Computed values

Within PET-OMAD-S (machine-learned potential), GeSiW (space group P3₂12) is found to have a bulk modulus of 202 GPa.
Within GGA-PBEsol, Co₄Ga₃Zn (space group R3̄m) is found to have a bulk modulus of 199 GPa.
F₆Li₂Te (space group P312) was studied in WC, where its bulk modulus equals 35 GPa.
CGe₃Si₃Sn (space group Pm) was studied in SevenNet-l3i5 (machine-learned potential), where its bulk modulus equals 74 GPa.
CuHf₂In (space group I4/mmm) was studied in PET-OMat-S (machine-learned potential), where its bulk modulus equals 107 GPa.
CsN₂V (space group Fd3̄m) was studied in r²SCAN, where its bulk modulus equals 116 GPa.
CrMo₃W₅ (space group Imm2) was studied in PET-OMat-S (machine-learned potential), where its bulk modulus equals 272 GPa.
strontium arsenide (Sr₃As₂) (space group P3̄m1) was studied in r²SCAN (remark: doubtful: it relaxed to a cell whose proportions differ from the given one's by over 8%), where its bulk modulus equals 25 GPa.
Within GGA-PBEsol, Mg₂SiSnSr (space group I4mm) is found to have a bulk modulus of 47 GPa.
Within GGA-PBEsol, CFeNa₃O₇Si (space group P2₁/m) (remark: not the ground state) is found to have a bulk modulus of 70 GPa.
CoPd₈ (space group I4/mmm) was studied in EAM (force field), where its bulk modulus equals 201 GPa.
MgGeAsP (space group I212121) was studied in PET-OMAD-S (machine-learned potential), where its bulk modulus equals 60 GPa.